First-principles data

According to r2SCAN+rVV10, the etch step (*N)2(*NH)SiBr + HF(g) + H2O(g) → (*N)2SiBrF···*NH2 + H2O(g) (HF adding across the Si-N back bond (to *NH), with H2O as the proton's relay) on β-Si3N4(0001) with 6.0 NH2 and 6.0 NH per nm² (1.50 nm² cell) (remark: not checked against measurements; a proton is already shared or passed in the adsorbed state) has an energy of co-adsorption of both molecules prior to reaction (exothermic negative) of -1.48 eV.

At the HSE06-D3(BJ)//r2SCAN+rVV10 level, the etch step (*O)2(*S)SiF + HF(g) + NH3(g) → (*O)(*S)SiF2 + *OH + NH3(g) (HF breaking the Si-O back bond, with NH3 as the proton's relay; S in place of one of the site's O neighbours) on α-cristobalite SiO2(101) with 4.9 single silanols per nm² (1.63 nm² cell) (remark: not checked against measurements; a proton is already shared or passed in the adsorbed state) shows an E<sub>ads</sub> of both molecules together before reaction (negative if bound) of -1.64 eV.